Q: What does r2SCAN+U give for Li$_3$NiFe$_4$O$_8$ (P$\bar{4}$m2)?
A: The magnetic moment is 0.0 μB/atom.